Calculated properties

With r²SCAN+rVV10, we obtain for orthorhombic ordered Sr₀.₅Ca₀.₅PtAl₃ (Amm2, No. 38) a density of states within about 0.2 eV of the Fermi level of 0.393 states/eV per atom.
With GW (G0W0@r²SCAN), we obtain for trigonal ordered Cd₀.₁₂₅Hg₀.₃₇₅Zn₀.₅Se (P3m1, No. 156) (-0.8% isotropic strain within the (101̄0) plane) a theoretical band gap of 0.5 eV.
With HSE06 hybrid DFT, we obtain for TmAgTe2 (R-3m) a net moment of 0.4 μB per atom.
Calculations on lithiotantite (LiTa₃O₈) with TASK yield a mean electron mass of 1.78 electron masses.